Simulation summary

## tetragonal BaMgGe in P4/nmm, (100) slab, 9.3 Å thick
PBEsol results
density of states N(E) averaged over approximately EF ± 0.2 eV: 0.292 states/eV per atom

## tetragonal WTiO4 in I-4m2, (100) slab, 7.7 Å thick
LDA results
remark: doubtful
density of states N(E) averaged over approximately EF ± 0.2 eV: 0.130 states/eV per atom

## W2Ga5, (100) thin film, thickness of about 14 Å, with substitution of the outermost Ga by Si
r²SCAN+rVV10 results
density of states N(E) averaged over approximately EF ± 0.2 eV: 0.453 states/eV per atom

## orthorhombic Zr2Ti2NbN5 in Immm
PBEsol results
density of states N(E) averaged over approximately EF ± 0.2 eV: 0.401 states/eV per atom

## trigonal Hf2TaC3 in P-3m1
PBEsol results
density of states N(E) averaged over approximately EF ± 0.2 eV: 0.231 states/eV per atom
modulus of rigidity (Hill average): 215.2 GPa
polycrystalline Young's modulus (Hill): 516.0 GPa
C11: 563.0 GPa
C12: 136.3 GPa
C13: 157.4 GPa

## dhcp potassium metal
r2SCAN results
density of states N(E) averaged over approximately EF ± 0.2 eV: 0.744 states/eV per atom
⟨vF⟩: 8.383 10⁵ m/s

## cubic zirconium mononitride
LDA results
density of states N(E) averaged over approximately EF ± 0.2 eV: 0.316 states/eV per atom
⟨vF⟩: 10.70 10⁵ m/s

## hexagonal Li2Pt in P6/mmm, (11-20) slab, 8.3 Å thick
PBE+SOC results
density of states N(E) averaged over approximately EF ± 0.2 eV: 0.309 states/eV per atom

## tetragonal Li2AgSn2 in I41/amd, (001) slab, 5.0 Å thick
PBE results
density of states N(E) averaged over approximately EF ± 0.2 eV: 0.646 states/eV per atom

## bcc Fe in Im-3m, (001) surface, 5.7 Å film
PBEsol results
density of states N(E) averaged over approximately EF ± 0.2 eV: 1.352 states/eV per atom
spin polarisation in the vicinity of the Fermi level: -70.38 %
largest atomic spin magnetic moment: 3.106 μ_B

## AuGa2, (111) thin film, thickness of about 14 Å, with substitution of the outermost Ga by Sn
PBE results
density of states N(E) averaged over approximately EF ± 0.2 eV: 0.330 states/eV per atom

## orthorhombic RuIrCo in Imm2
PBE results
density of states N(E) averaged over approximately EF ± 0.2 eV: 1.146 states/eV per atom
⟨vF⟩: 3.772 10⁵ m/s
spin polarisation in the vicinity of the Fermi level: -19.74 %
largest atomic spin magnetic moment: 0.926 μ_B

## RuPdSi4 in R-3m, (11-20) surface, 6.1 Å film
r2SCAN results
density of states N(E) averaged over approximately EF ± 0.2 eV: 0.423 states/eV per atom

## tetragonal HfTi3 in P4/mmm, (110) slab, 4.2 Å thick
LDA results
density of states N(E) averaged over approximately EF ± 0.2 eV: 1.420 states/eV per atom

## monoclinic Rh3Te4 in C2/m, (001) slab, 17.8 Å thick
PBEsol results
density of states N(E) averaged over approximately EF ± 0.2 eV: 0.650 states/eV per atom

## cubic titanium monocarbide, (110) slab, 19.9 Å thick
PBE results
density of states N(E) averaged over approximately EF ± 0.2 eV: 0.259 states/eV per atom